Calculated properties

Mo(OH)F4(ads) → MoOF4(ads) + H(ads) on the Mo(110) surface | harmonic transition-state theory on r2SCAN+rVV10//rev-vdW-DF2 (remark: the same calculation in rev-vdW-DF2 missed its lab check on barriers) | decadic logarithm of the forward rate coefficient in s⁻¹ at 200 °C: 4.2 | decadic logarithm of the forward rate coefficient in s⁻¹ at 300 °C: 5.9 | decadic logarithm of the forward rate coefficient in s⁻¹ at 400 °C: 7.1 | lg(k_rev/s⁻¹) at 300 °C, site-normalised, unit coverages: -1.8
Al–Br bond scission on Al-terminated Al3Ti(110) (*Al(CH3CH(CH2)CH3)Br2 → *Al(CH3CH(CH2)CH3)Br + *Br) | harmonic transition-state theory on RPBE//rev-vdW-DF2 | decadic logarithm of the forward rate coefficient in s⁻¹ at 200 °C: 11.8 | decadic logarithm of the forward rate coefficient in s⁻¹ at 300 °C: 11.9 | decadic logarithm of the forward rate coefficient in s⁻¹ at 400 °C: 12.0 | lg(k_rev/s⁻¹) at 300 °C, site-normalised, unit coverages: 10.9 | log10 of the fraction of gas-phase collisions with the surface that lead to reaction at 300 °C: -0.1
SiCl2CH3(ads) → SiClCH3(ads) + Cl(ads) on the Cu(111) surface | harmonic transition-state theory on r2SCAN+rVV10//rev-vdW-DF2 (remark: the same calculation in rev-vdW-DF2 missed its lab check on barriers) | decadic logarithm of the forward rate coefficient in s⁻¹ at 200 °C: 10.6 | decadic logarithm of the forward rate coefficient in s⁻¹ at 300 °C: 11.0 | decadic logarithm of the forward rate coefficient in s⁻¹ at 400 °C: 11.3 | lg(k_rev/s⁻¹) at 300 °C, site-normalised, unit coverages: 9.7
the reaction BHOC(CF3)(CHC(CF3)(O))* → hfac* + BH* on Rh(111), hfac: hexafluoroacetylacetonate | harmonic transition-state theory on RPBE//rev-vdW-DF2 | decadic logarithm of the forward rate coefficient in s⁻¹ at 200 °C: -1.4 | decadic logarithm of the forward rate coefficient in s⁻¹ at 300 °C: 1.2 | decadic logarithm of the forward rate coefficient in s⁻¹ at 400 °C: 3.0 | lg(k_rev/s⁻¹) at 300 °C, site-normalised, unit coverages: 6.3
cyclo[C(CC)CHCHCHCHCH]* + O* → cyclo[C(CC)CCHCHCHCH]* + OH* on Ru(10-15) | harmonic transition-state theory on RPBE//rev-vdW-DF2 | log10 of the forward rate constant in s⁻¹ at 200 °C, per site at unit coverages: -3.1 | log10 of the forward rate constant in s⁻¹ at 300 °C, per site at unit coverages: -0.3 | log10 of the forward rate constant in s⁻¹ at 400 °C, per site at unit coverages: 1.7 | lg(k_rev/s⁻¹) at 300 °C, site-normalised, unit coverages: 3.5
CH2NC(ads) → CHNC(ads) + H(ads) on the Ir(111) surface | harmonic transition-state theory on rev-vdW-DF2 (remark: this method missed its lab check on barriers) | decadic logarithm of the forward rate coefficient in s⁻¹ at 200 °C: 3.7 | decadic logarithm of the forward rate coefficient in s⁻¹ at 300 °C: 5.1 | decadic logarithm of the forward rate coefficient in s⁻¹ at 400 °C: 6.1 | lg(k_rev/s⁻¹) at 300 °C, site-normalised, unit coverages: 6.5
surface reaction SiHBr_ads → SiH_ads + Br_ads on C54-type TiSi2(131) terminated by both Si and Ti atoms (axis convention a < b < c) | harmonic transition-state theory on optB88-vdW//rev-vdW-DF2 (remark: the same calculation in rev-vdW-DF2 missed its lab check on barriers) | decadic logarithm of the forward rate coefficient in s⁻¹ at 200 °C: 12.4 | decadic logarithm of the forward rate coefficient in s⁻¹ at 300 °C: 12.4 | decadic logarithm of the forward rate coefficient in s⁻¹ at 400 °C: 12.5 | lg(k_rev/s⁻¹) at 300 °C, site-normalised, unit coverages: 6.0